- V2Eu2SrO8 (R-3m): r2SCAN shifted to the HSE06 gap refractive index at long wavelengths 2.43, electronic permittivity 5.90, refractive index at 589 nm 2.99, birefringence at long wavelengths 0.312, birefringence at 589 nm 0.881, onset of direct absorption at 1 per μm 1.73 eV
- HgAg2GeSeS3 (Cm): r2SCAN shifted to the HSE06 gap refractive index at long wavelengths 2.75, electronic permittivity 7.55, refractive index at 589 nm 2.94, birefringence at long wavelengths 0.079, birefringence at 589 nm 0.158, onset of direct absorption at 1 per μm 1.10 eV
- SnV2O7 (Pa-3): r2SCAN shifted to the HSE06 gap refractive index at long wavelengths 1.90, electronic permittivity 3.59, refractive index at 589 nm 1.96, Abbe number 20, onset of direct absorption at 1 per μm 4.58 eV, calculated onset above band gap 0.30 eV
- TiFeTlS3 (P-1): r2SCAN shifted to the HSE06 gap refractive index at long wavelengths 3.32, electronic permittivity 11.0, refractive index at 589 nm 3.26, birefringence at long wavelengths 0.856, birefringence at 589 nm 0.386, onset of direct absorption at 1 per μm 1.13 eV
- BiCa2LiSe4 (P2/m): r2SCAN shifted to the HSE06 gap + SOC refractive index at long wavelengths 2.85, electronic permittivity 8.12, refractive index at 589 nm 3.50, birefringence at long wavelengths 0.145, birefringence at 589 nm 0.341, onset of direct absorption at 1 per μm 1.79 eV
- RbCdCO3F (P-6m2): r2SCAN shifted to the HSE06 gap refractive index at long wavelengths 1.63, electronic permittivity 2.67, refractive index at 589 nm 1.65, birefringence at long wavelengths 0.122, birefringence at 589 nm 0.131, Abbe number 50
- UAg2Cs3Br9 (P-3m1): r2SCAN+U shifted to the HSE06 gap refractive index at long wavelengths 1.90, electronic permittivity 3.62, refractive index at 589 nm 1.37, birefringence at long wavelengths 0.021, birefringence at 589 nm 0.137, onset of direct absorption at 1 per μm 1.89 eV
- Li10N3I (P-6m2): r2SCAN shifted to the HSE06 gap refractive index at long wavelengths 2.13, electronic permittivity 4.56, refractive index at 589 nm 2.30, birefringence at long wavelengths 0.003, birefringence at 589 nm 0.031, onset of direct absorption at 1 per μm 2.95 eV
- Rb5CuP2 (P63/mmc): r2SCAN+rVV10 shifted to the HSE06 gap refractive index at long wavelengths 2.39, electronic permittivity 5.71, refractive index at 589 nm 3.27, birefringence at long wavelengths 0.420, birefringence at 589 nm 1.137, onset of direct absorption at 1 per μm 1.48 eV
- Fr2MnF6 (Fm-3m): r2SCAN+U shifted to the HSE06 gap refractive index at long wavelengths 1.55, electronic permittivity 2.41, refractive index at 589 nm 1.57, Abbe number 50, onset of direct absorption at 1 per μm 6.17 eV, calculated onset above band gap 0.74 eV
- CeKRbBr6 (P-31c): r2SCAN+rVV10 shifted to the HSE06 gap refractive index at long wavelengths 1.77, electronic permittivity 3.13, refractive index at 589 nm 1.87, birefringence at long wavelengths 0.001, birefringence at 589 nm 0.005, onset of direct absorption at 1 per μm 2.81 eV
- Rb6Te2O9 (C2/c): r2SCAN shifted to the HSE06 gap refractive index at long wavelengths 1.66, electronic permittivity 2.75, refractive index at 589 nm 1.68, birefringence at long wavelengths 0.017, birefringence at 589 nm 0.019, Abbe number 34